InP (space group #216), substitutional Bi on the P site at the In-core 90° Shockley partial, Burgers vector 1/6⟨112⟩, line along ⟨110⟩, glide plane (111), core structure: glide set, with the double-period reconstruction, one defect per 16.7 Å of line by HSE06 on r2SCAN geometries (remark: the same calculation in r2SCAN missed its lab check in Si; the core shifts or is rebuilt, so it depends on the defects' spacing; includes the potential of a charged line, which depends on the cell) -> dislocation binding energy (positive = attractive), EF at 64% of the gap above the VBM, charge +2 at the core and 0 in the bulk 0.96 eV
HfC (space group Fm-3m), Si migration by the interstitial mechanism by optB86b-vdW on r2SCAN geometries (remark: not checked against measurements) -> 3D migration barrier 2.28 eV, highest saddle-point energy along the Si diffusion path relative to bulk Si 8.00 eV
the reaction Rh(C2H4)2(acac)* → Rh(CH3C(O)CHC(CH2)O)(C2H4)2* + H* on Rh(111) precovered with 5.1 C2H5 per nm², 1.57 nm² cell, acac: acetylacetonate by r2SCAN+rVV10//rev-vdW-DF2 (remark: the same calculation in rev-vdW-DF2 missed its lab check on clean surfaces' barriers; the barrier may be too high, as the path starts above the reactants' lowest state; the slab's lower magnetic state isn't used) -> ETS − EIS, with the adsorbed reactant as initial state 1.30 eV, transition-state energy referenced to the vapour-phase reactant 0.51 eV
amorphous In-Zn oxide (In:Zn = 2:1), O atom (bonded to 3 In at 2.04 to 2.17 Å), defect-free, quenched sample 4 by r2SCAN with semicore states (remark: such values missed their lab check; a learned potential made the glass) -> nuclear quadrupole coupling constant C_Q of ¹⁷O 4.09 MHz
3C-SiC, Cu-on-Si substitution, 3C polytype, charge -2, spin 1/2, about C1 symmetry, nucleus: C with 4 Si at 1.87 to 1.91 Å, 4.76 Å from the atom with the most spin, the higher in isotropic coupling's size of 2 such by r2SCAN on HSE06 geometries (remark: in a test radical the isotropic part was over 25% off the all-electron value) -> A_iso(¹³C) 11.1 MHz, dipolar ¹³C hyperfine coupling constant T (A∥ = a_iso + 2T) 2.20 MHz
amorphous indium gallium zinc oxide with an atomic ratio of In:Ga:Zn = 1:1:2, Ga atom (bonded to 4 O; 3.82 Å from the defect) at an O vacancy holding one H (charge -1; as H on metal; the missing O was bonded to 2 In and 2 Zn; nearest metals Zn at 1.7 Å, Zn at 2.0 Å, In at 2.1 Å, In at 2.1 Å and In at 3.1 Å) by HSE06 on r2SCAN geometries (remark: such values missed their lab check; a learned potential made the glass; it may ionize in a larger cell; metals trap two of the electrons, and in HSE06 such forms are almost never as stable as charge +1) -> ⁷¹Ga quadrupolar coupling constant C_Q 15.9 MHz
free-standing wurtzite (P6_3mc) ZnO(0001) slab with 10 cation layers, (2×2) surface cell, OH⁻ on the positive face and H⁺ on the negative face, 2 of each added per 36 Å² by r2SCAN+rVV10 (remark: not checked against measurements; sensitive to the arrangement of H; the k-mesh can miss a band edge) -> ionization energy at the positive polar face 4.26 eV, ionization potential of the negatively polarized surface 4.32 eV, P+ surface electron affinity 3.35 eV, electron affinity (EA) on the face with negative polarisation charge 3.42 eV, computed band gap (counting any surface states) 0.9 eV
TiO2-terminated tetragonal SrTiO3 (001), originally clean, after adsorbing 7.4 HF per square nanometre, 1.21 nm² surface cell by r2SCAN+rVV10 (remark: a rebuilt layer, which a real surface needn't reach) -> back bonds broken per computational cell 16
BeO in the flat-layer P6_3/mmc-type hexagonal structure (planarity imposed), 50% of cation sites occupied by Zn, zero stress, one Be24Zn24O48 special quasirandom structure (SQS) by PBEsol (remark: not checked against measurements) -> unit-cell dimension a 3.033 Å, unit-cell parameter c 4.795 Å
migration of the F atom deeper into Ir at its (111) surface, the most weakly bound atom of an adsorbed layer of 5.2 F atoms/nm² (3 per cell), with the others left on the surface, from its most stable site on the surface to that 2.15 to 4.3 Å deep by r2SCAN+rVV10 on rescaled rev-vdW-DF2 geometries (remark: not checked against measurements; metastable, as a structure with another adatom moved lies lower; the saddle leads to a state with a displaced host atom; the saddle leads to a state with another adatom moved) -> overall activation energy (no ZPE) 6.55 eV
Si(111), with one OH on each top Si atom, reaction O-H* + AlMe3 → O-AlMe2* + CH4 (first ligand exchange), 1.15 nm² supercell by r2SCAN+rVV10 -> new Al-O bond length in the product 1.75 Å
amorphous indium gallium zinc oxide with an atomic ratio of In:Ga:Zn = 3:2:1, O atom (bonded to 2 In and 1 Ga; 3.43 Å from the defect) at an O vacancy holding one H (charge -1; as H on metal; the missing O was bonded to 2 In and 1 Ga; nearest metals Ga at 1.9 Å, In at 2.3 Å, In at 2.3 Å, In at 3.3 Å and In at 3.5 Å) by HSE06 on r2SCAN geometries (remark: such values missed their lab check; a learned potential made the glass; it may ionize in a larger cell; metals trap two of the electrons, and in HSE06 such forms are almost never as stable as charge +1) -> nuclear quadrupole coupling constant C_Q of ¹⁷O 5.05 MHz
BN (space group #216), Sr-on-B substitution by HSE06 (remark: not converged with the cell's size; not checked against measurements) -> zero-phonon line (ZPL) for electron capture at q = 0 3.83 eV, lattice reorganization energy λ (e⁻ capture, initial q = 0) 0.74 eV, ⟨ħω⟩ (e⁻ capture, initial q = 0) 94 meV, HR factor S, lower limit (e⁻ capture, charge state 0) 7.8, classical electron capture barrier for charge state 0 3.25 eV, emission peak energy for radiative electron capture in charge state 0 3.10 eV
bare β-Si3N4(0001), reaction AlMe2* → AlMe* + Me* (further dissociation; following AlMe3 → AlMe2* + Me*; the grafted Al is bonded to three N and one Si of the surface), 1.50 nm² supercell by HSE06-D3(BJ)//r2SCAN+rVV10 (remark: a ligand had already left the adsorbed group, unlike in the equation; the starting fragment isn't quite the equation's) -> computed pre-reaction bandgap of the thin slab with surface states included 3.35 eV, E_HOMO (slab, vs. vacuum, before reaction) -6.20 eV, energy of the slab's lowest unoccupied state relative to the vacuum level before reaction -2.85 eV, computed electronic gap of the thin slab model with its surface states in the TS structure 2.77 eV, computed HOMO–LUMO gap of the thin slab with adsorbed reaction products (including surface states) 1.97 eV
hydroxylated hexagonal La2O3(0001), with 10.0 OH per nm², Cl atom (bonded to Hf) of intact adsorbed HfCl4, coverage 0.83 per nm² by r2SCAN ΔSCF on r2SCAN+rVV10 geometries (remark: its lab check passed, but had no case like this; one of several forms of this termination; the surface is metastable, as it has a lower form; a bond of the surface opens; a little less sure, as it converged slowly) -> EB(Cl 2p3/2) (adsorbate-free surface E_vac = 0, calibrated to one experimental line) 201.58 eV
MoSi2 (space group #139), B interstitial, lowest-energy site, B coordinated by 4 Si and 4 Mo by r2SCAN -> smallest ħω of the three localized B modes in a rigid host lattice 62 meV, B LVM energy (middle of 3 modes, fixed host) 86 meV, ħω_max of the three B modes (fixed host) 86 meV
WN (space group #221), Ar interstitial, Ar replaces N and the displaced N goes off-lattice (lowest-energy site), 4 W/9 N neighbours, vs. Ar gas by RPBE on rescaled r2SCAN geometries (remark: not checked against measurements; the lowest interstitial has a host atom off its site, which may take a high barrier to reach; in the undisturbed crystal it would dissolve less, bind to vacancies much more strongly and perhaps move faster; the small cell strains the interstitial, raising its energy) -> solution energy without ZPE correction 9.64 eV, ΔE_sol (with r2SCAN ZPE correction) 9.69 eV
a bilayer of HfSSe (Se-Hf-S from the bottom) on GaSe in AbbA AcB stacking, sites lettered from the bottom, anions in capitals, strained to a common lattice by rev-vdW-DF2 (remark: not checked against measurements; sensitive to the choice of valence shells) -> ΔE_stack w.r.t. AbbA BaC 60.33 meV per unit cell, distance from the top atomic plane of the lower layer to the bottom atomic plane of the upper layer 3.744 Å
free-standing HfO2 slab (parent phase: cubic Fm-3m, orientation: (111), cation layers: 5), H2O uptake: 2 per 44 Å² per face by r2SCAN+rVV10 (remark: not checked against measurements; the film left that phase as it relaxed, and what it became depends on the search; sensitive to the arrangement of H) -> ⟨d(OH–cation)⟩ for OH shared by 2 cations (higher-vacuum-level surface) 2.12 Å, ⟨q_Bader⟩ for OH coordinated by 2 cations on the higher-E_vac surface -0.68 e
Ga,V-codoped polar orthorhombic ZrO2 (Pca2₁) with 3.12% Ga and 3.12% V on the cation sites, zero stress, single Zr30GaVO64 SQS, single domain, axis 1 ∥ long axis, axis 3 ∥ P (fluorite reference) by LDA (remark: not checked against measurements) -> stiffness matrix element C11 350 GPa, stiffness matrix element C22 375 GPa, stiffness matrix element C33 371 GPa, stiffness matrix element C23 128 GPa, stiffness matrix element C13 115 GPa, stiffness matrix element C12 140 GPa
(0001)-oriented α-Al2O3 with a hydroxylated surface containing 15.3 bridged OH groups/nm², etch step *Al + *OH + HF(g) + HF(g) → *Al-F + HF(g) + H2O(g) (HF turning OH into H2O, with a second HF as the proton's relay), 1.37 nm² surface cell by ωB97M-V//r2SCAN+rVV10 (remark: not checked against measurements; a barrierless path may exist; a higher saddle may lie on the way; a lower path may exist; a surface atom is also pulled from its site; the saddle covers only a later part of the step; the saddle covers only part of the step) -> barrier for the reverse step, starting from the adsorbed products 0.51 eV
densified amorphous SiO2, reaction Si-O + NH3 → Si-NH2 + H-O of one molecule with one Si-O bond, at one 1.64 Å bond picked for a low transition state, with the attacked Si bonded to 4 O, and the leaving O to 2 Si at an angle of 122° to the bond, at the transition state by r2SCAN+rVV10 (remark: the glass is a bond-switching model) -> net atomic charge on the attacked Si (Bader) 3.21 e, Bader charge on the leaving O atom -1.51 e, Bader charge of the molecule-derived N -1.55 e, transferred-H Bader charge 0.58 e
ferroelectric LiTaO3 (space group R3c), Ba on Ta's site by HSE06 -> minimum Ba–O interatomic distance in charge state +3 2.52 Å, Ba dopant offset from the lattice site at q = +3 0.43 Å, minimum Ba–O interatomic distance in charge state +1 2.40 Å, Ba dopant offset from the lattice site at q = +1 0.49 Å, minimum Ba–O interatomic distance in charge state -1 2.40 Å, Ba dopant offset from the lattice site at q = -1 0.63 Å
gaseous Zn(MeCp)2, name: bis(methylcyclopentadienyl)zinc by G0W0@ωB97X-D3(BJ)//ωB97X-D3(BJ) -> ionization energy of occupied level 1, counted from the highest, degenerate levels grouped 7.6 eV
In dangling bond (backed by two P and one O) with Si in place of the In near the interface of HfO2 on In-terminated InP(001), InP side of interface 2 with HfO2 (lower InP(001) face, cation-terminated), distance 1.0 Å by TASK (remark: one site in one model; shallow levels aren't counted) -> most stable defect charge state with the Fermi energy at the valence-band maximum of InP 2 e, stable charge state at the CBM of InP 0.00 e
amorphous gallium-zinc oxide (1:1 Ga:Zn), O atom (neighbours Zn at 1.94 Å (which has 4 O), Ga at 1.98 Å (6 O), Zn at 2.07 Å (5 O), Ga at 2.11 Å (5 O); 2.52 Å from the defect) at interstitial H (charge -1; as H on metal; nearest metals Ga at 1.6 Å, Zn at 2.1 Å, Ga at 2.9 Å, Zn at 3.0 Å and Zn at 3.3 Å) by r2SCAN (remark: such values missed their lab check; a learned potential made the glass; usually not the lowest form at this charge) -> nuclear quadrupole coupling constant C_Q of ¹⁷O 2.57 MHz, ηQ 0.31
yttrium aluminum garnet (Y3Al5O12), Cl interstitial by r2SCAN with HSE06 band edges (remark: a lower state may be missing; an unsure finite-size correction; a charge may not be stable; the host's gap may be too narrow; the guest may have taken a host atom's site) -> (+2/+3) triple donor level above the valence band 0.99 eV, (+2/+3) triple donor level below the conduction band 5.26 eV
C (space group #227), Mg-vacancy complex, net spin moment: 2 μB for charge -2, 1 μB for charge -3 by HISS (remark: an unsure charge correction; such values missed their lab check) -> full width at half maximum of the emission band at 0 K for electron capture at charge -2 0.27 eV, PL FWHM (0 K, hole capture, initial charge -3) 0.13 eV
the reaction Al(dmap)(CH3)2* → Al(CH3)2* + dmap* on Al-terminated Ni2Al3(10-11), dmap: 1-dimethylamino-2-propoxide by optB88-vdW//rev-vdW-DF2 (remark: the same calculation in rev-vdW-DF2 missed its lab check; the barrier may be too low, as DFT didn't follow the whole path; DFT didn't follow the whole path) -> ETS − EIS, with the adsorbed reactant as initial state 0.51 eV, transition-state energy referenced to the vapour-phase reactant -1.18 eV
N2H4 adsorbed on Ru(0001) precovered with 2.0 CH2CHCHCH2 per nm², 1.02 nm² cell by rev-vdW-DF2 -> nearest-neighbour N_ads–Ru_surf distance 2.20 Å, intra-adsorbate N–H bond length 1.03 Å, d(N–N) in the adsorbate 1.47 Å
amorphous In-Ga-Zn oxide (In:Ga:Zn = 2:3:1), O atom (bonded to 2 In and 1 Ga; 3.77 Å from the defect) at an O vacancy holding two H (charge +2; as one H on metal and a hydroxyl; the missing O was bonded to 2 In and 2 Ga; nearest metals Ga at 1.9 Å, Ga at 2.4 Å, In at 2.5 Å, In at 3.0 Å and In at 3.4 Å) by HSE06 on r2SCAN geometries (remark: such values missed their lab check; a learned potential made the glass) -> nuclear quadrupole coupling constant C_Q of ¹⁷O 6.31 MHz
hydroxylated rutile-phase SnO2(110) bearing 4.7 terminal and 4.7 bridging OH groups per nm², reaction O-Sn(tBu)(NMe2)2* + H2O → O-Sn(tBu)(NMe2)(OH)* + HNMe2 (co-reactant's ligand exchange; following O-H* + Sn(tBu)(NMe2)3 → O-Sn(tBu)(NMe2)2* + HNMe2; the grafted Sn is bonded to one O of the surface), 1.29 nm² surface cell by transition-state theory on RPBE//r2SCAN+rVV10 (remark: r2SCAN+rVV10 missed its lab check on barriers; a lower path may exist; sensitive to the slab's thickness) -> log10 of the reaction rate per free site in s⁻¹ from the gas at 1 Torr and 100 °C -3.1, log10 of the reaction rate per free site in s⁻¹ from the gas at 1 Torr and 200 °C -2.0, log10 of the reaction rate per free site in s⁻¹ from the gas at 1 Torr and 300 °C -1.2, log10 of the reaction rate per free site in s⁻¹ from the gas at 1 Torr and 400 °C -0.7